r2SCAN run on Si on Hf's site near the interface of amorphous HfO2 on amorphous In3GaZn2O8, 6.2 Å into the amorphous HfO2 from interface 1, at a site bonded to 6 O (remark: one site in one model; shallow levels aren't counted) finished: most stable charge state over the full EF range of the a-In3GaZn2O8 bandgap = 0.00 e